Compound	Space group	Case	Functional	Remark	Result
Ba2AlNbO6	Fm-3m	-	DFT-r2SCAN	-	volume per atom 12.7 Å^3/atom
WRu2Ni	P4/mmm, No. 123	-1% strain applied along the [001] axis	DFT-r2SCAN	without LO-TO splitting	highest Γ-point phonon frequency 236 cm^-1
ZrSnO4	C2/c, No. 15	-	SevenNet-l3i5 (machine-learned potential)	-	formation energy from the elements -2.43 eV atom⁻¹
Sr2Ru4Ge2AsP	Amm2, No. 38	biaxially strained by +1% in the (100) plane	DFT-r2SCAN	without LO-TO splitting	highest Γ-point phonon frequency 380 cm^-1